Simulation summary

According to r2SCAN, Rb2ReI6 (space group Fm-3m) (remark: not the ground state) has a V/N of 42.0 Å³ per atom.

At the PET-MAD-S 1.6 (machine-learned potential) level, In2AlN3 (space group I-4m2) shows a V/N of 13.7 Å³ per atom.

According to PET-OMat-S (machine-learned potential), K2MnHgCl6 (space group P-1) (remark: not the ground state) has a V/N of 27.4 Å³ per atom.

According to MS1, trigonal BeSeTeZn (space group P3m1) has a V/N of 22.8 Å³ per atom.

At the PBEsol level, tetragonal HNZr (space group P4/nmm) shows a V/N of 11.4 Å³ per atom.

At the r2SCAN+rVV10 level, rhombohedral ordered Sn0.5Ge0.5Te (space group R3m) shows a V/N of 31.2 Å³ per atom.

According to PBEsol, orthorhombic IrSiY (space group Pnma) has a V/N of 17.5 Å³ per atom.

At the r2SCAN level, orthorhombic N2WY (space group Pnma) shows a V/N of 12.0 Å³ per atom.

According to r2SCAN, trigonal Ba3CrNb2O9 (space group P-3m1) has a V/N of 13.3 Å³ per atom.

At the PET-OMAD-S (machine-learned potential) level, rhombohedral AuPd2RhSc4 (space group R-3m) shows a V/N of 17.5 Å³ per atom.

According to PBEsol, Ti4NbGa3 (space group I4/mmm) has a V/N of 15.6 Å³ per atom.

According to r2SCAN, Ba2Ag4SnAs3 (space group P-4m2) has a V/N of 24.2 Å³ per atom.

According to BEEF-vdW, orthorhombic CoRhZr2 (space group Cmcm) has a V/N of 17.5 Å³ per atom.

According to r2SCAN, IrIn5 (space group I4/mcm) has a V/N of 22.7 Å³ per atom.

According to HSE06, monoclinic NbPbSn (space group Cc) has a V/N of 23.1 Å³ per atom.

At the PBEsol level, trigonal BaBi2O6 (space group P-31m) shows a V/N of 17.3 Å³ per atom.